First-principles data

formula, space group, system, method, remark, result, observed
MoNb4S10, R3m, "neutral vacant S site (VS) (site 5 of 10), 45-atom cell", r²SCAN+D3(BJ), -, average outward displacement of the defect's nearest neighbors 0.186 Å; maximum host-atom displacement 0.518 Å, -
LaCmCl6, P-6, -, PBEsol, -, Voigt-Reuss-Hill Poisson ratio ν_VRH 0.280; aggregate compressional wave velocity V_P 3.624 km s⁻¹; transverse elastic wave velocity in the polycrystal 2.004 km s⁻¹; Debye temperature from elastic wave velocities 227.8 K, -
LaNiAl4Ge2, R-3m, -, LDA, doubtful: it includes the strain energy of another functional's geometry, formation energy from the elements -0.5 eV/atom, -
Mg4Ag5Bi, P4/mmm, "(110) surface, 9.5 Å film", LDA, doubtful: it includes the strain energy of another functional's geometry, surface energy γ 1.0 J/m^2, -
ScBiSb2Se6, Cm, "sheet, 1 layer", LDA, doubtful, valence band maximum below the vacuum level 5.5 eV, -
ordered In0.8Al0.2P0.4Sb0.6(0 1 0) surface, Imm2, 4.4 Å film, PBEsol, -, calculated min. direct gap 0.390 eV, -
lanthanum vanadate, I4_1/a, "neutral O interstitial (O_i), 48-atom cell, from the pure elements", HSE06, doubtful: it includes the strain energy of another functional's geometry, defect formation energy 1.7 eV, -
SnO2, Fd-3m, "(001) surface, 4.5 Å film", r²SCAN, -, calculated E_gap 1.8 eV, "SnO2 (phase not stated): band gap = 3.5 eV (approximate value, undoped n-type)"
indium phosphide, -, -, mBEEF, -, calculated E_gap 1.2 eV, "band gap = 1.35 eV (sphalerite, at Γ)"
CrCu2S4, P-42m, -, r²SCAN+rVV10, -, mean atomic volume 20 Å³/atom, -
Al3MnY3Si2, P-62m, "Sc incorporated on the Y sublattice (ScY), 1 in 9", rVV10, not the ground state, electronic DOS in a window of about ±0.4 eV centered on the Fermi energy 0.492 states/eV per atom; degree of spin polarisation around E_F -42.64 %; total spin moment per cell 5.074 μ_B; maximum spin magnetic moment on a single atom 1.982 μ_B, -
CuSn3O4, Amm2, "two-dimensional structure, 2 layers", HSE12s, doubtful, E_vac − E_F 4.8 eV, -
LuSF(11-20) surface, R-3m, 5.8 Å film, HSE06, -, valence band maximum below the vacuum level 5.7 eV, -
Ru2O5(1 0 0) surface, C2/m, 7.7 Å film, HSE06, doubtful: it includes the strain energy of another functional's geometry, surface energy γ 0.7 J/m^2, -
Al2Ga2N2PSb, Amm2, -, r²SCAN, -, electronic DOS in a window of about ±0.4 eV centered on the Fermi energy 0.142 states/eV per atom; mixing enthalpy with respect to Amm2 Ga4N2PSb and Amm2 Al4N2PSb 7.366 meV per atom, -
Nb6Ta(1 0 0) surface, I4/mmm, 8.2 Å film, HSE06, -, calculated E_gap 0.0 eV, -
Pb7S5Se2, R-3m, "neutral Se vacancy, 42-atom cell, from the pure elements", r²SCAN, -, defect formation energy 2.5 eV, -
Sn2Hg3RbCsS8, P1, -, PBEsol, -, transverse elastic wave velocity in the polycrystal 1.211 km s⁻¹; Debye temperature from elastic wave velocities 131.9 K, -
SnZnNb14, P4/mmm, -, HSE12s, -, electronic DOS in a window of about ±0.4 eV centered on the Fermi energy 0.901 states/eV per atom, -
FeSc3C4(0 1 0) surface, Immm, 6.5 Å film, HSE06, -, electronic DOS in a window of about ±0.2 eV centered on the Fermi energy 0.255 states/eV per atom; degree of spin polarisation around E_F 3.48 %; maximum spin magnetic moment on a single atom 2.982 μ_B, -
CrMo2(0001) surface, P-3m1, 10.6 Å film, PBEsol, -, E_vac − E_F 4.0 eV, -
ordered In0.8Al0.2P0.2Sb0.8, Cm, "Cd incorporated on the In sublattice (CdIn) (site 2 of 4), 1 in 12", r²SCAN+D3(BJ)-ATM, doubtful, ΔE_sub 0.6 eV, -
Rh5NbZr6, C2/m, "Mn incorporated on the Zr sublattice (MnZr) (next to 2 Nb and 6 Rh), 1 in 12", AM05, doubtful: it includes the strain energy of another functional's geometry, ΔE_sub 1.4 eV, -
Ga4Zn2Ta, I4/mmm, "neutral Ga interstitial (Ga_i), 28-atom cell, from the pure elements", PET-OMat-S (machine-learned potential), -, defect formation energy 0.5 eV, -
Pd2Co(0 0 1) surface, Immm, 16.2 Å film, BEEF-vdW, -, calculated E_gap 0.0 eV, -
YMoN3, P21/m, "(010) surface, 7.3 Å film", HISS, -, electron affinity χ 2.4 eV, -
HgCs2F4(0 0 1) surface, I4/mmm, 21.4 Å film, HSE06, -, calculated min. direct gap 5.194 eV, -
Mg2RuGa, P63/mmc, -, r²SCAN, -, formation energy from the elements -0.2 eV/atom, -
Al3Ni5, Cmmm, "Mn incorporated on the Ni sublattice (MnNi) (next to 4 Al and 8 Ni), 1 in 20", r²SCAN+rVV10, -, electronic DOS in a window of about ±0.4 eV centered on the Fermi energy 0.472 states/eV per atom; degree of spin polarisation around E_F -2.30 %; total spin moment per cell 4.655 μ_B; maximum spin magnetic moment on a single atom 3.558 μ_B, -
MoTa7Si4, C2, middle pair, MS0, doubtful: it includes the strain energy of another functional's geometry, binding energy E_b of the defect pair (negative for attraction) -0.054 eV, -
Sc6BSe5, C2/m, -, LDA, -, electronic DOS in a window of about ±0.4 eV centered on the Fermi energy 0.453 states/eV per atom, -
ordered Ge0.4Si0.6(1 1 0) surface, C2/c, "9.4 Å film, hydrogen-capped", r²SCAN, -, surface formation energy with respect to the bulk and H2 molecules 0.310 J/m^2, -